## LiVCoAl [F-43m]
vdW-DF-cx results
isotropic shear modulus μ (Hill approximation): 93.20 GPa
aggregate Young's modulus Y (VRH): 230.1 GPa
second-order elastic constant C11: 246.0 GPa
second-order elastic constant C12: 93.68 GPa
second-order elastic constant C44: 106.7 GPa

## LaNiAl3 [I4mm]
DFT-LDA results
average DOS within approximately ±0.2 eV of the Fermi level: 0.587 states/eV per atom